When H interstitial in an amorphous In-Zn mixed oxide (In:Zn = 5:1 by moles of metal) is calculated with HSE06 (relaxed in HSE06) + transition-state theory with r2SCAN prefactors (remark: a learned potential made the glass; the activation energy is too high, to judge by measurements), the standard deviation over samples of the activation energy of the defect's diffusivity (charge +1, 100 to 400 °C) is 0.14 eV.
We ran transition-state theory on HSE06-D3(BJ)//r2SCAN+rVV10 with a CCSD(T) cluster correction on the reaction PH2* → PH* + H* (decomposition of an adsorbed fragment; the group's H moves to a surface C atom that is two bonds from its site) at two neighbouring top atoms (C-PH2 and bare C) on otherwise H-covered 4H-SiC(000-1) (0.98 nm² cell) (remark: r2SCAN+rVV10 missed its lab check on barriers) and found that its log10 of the rate constant of crossing the barrier in s⁻¹ (1100 °C) is 10.7, its log10 of the rate constant of crossing the barrier in s⁻¹ (1350 °C) is 11.0 and its log10 of the rate constant of crossing the barrier in s⁻¹ (1600 °C) is 11.3.
When an intermediate in the gas-phase exchange of ligands between Ni(CH2CHCH2)2 and BH3 to give NiH(CH2CHCH2) and BH2CH2CHCH2 (in the singlet state, with the new bonds and those yet to be cleaved) is calculated with ωB97M-V//ωB97X-D3(BJ) (remark: not checked against measurements), the enthalpy at 298 K relative to the separated reactants is -107.5 kJ/mol.
We ran DFT-r2SCAN on a freestanding 1.11-nm-thick (0001)-oriented thin film of molybdenum phosphide (P-6m2, No. 187) (7 atomic planes, both outermost planes Mo, [11-20] transport at 300 K) (remark: not checked against measurements) and found that its ballistic conductance per width (Fermi level shifted by -0.2 eV) is 11.5 G₀/nm, its ballistic conductance per width (Fermi level shifted by -0.1 eV) is 10.3 G₀/nm, its ballistic conductance per width (Fermi level shifted by +0.1 eV) is 6.70 G₀/nm and its ballistic conductance per width (Fermi level shifted by +0.2 eV) is 8.30 G₀/nm.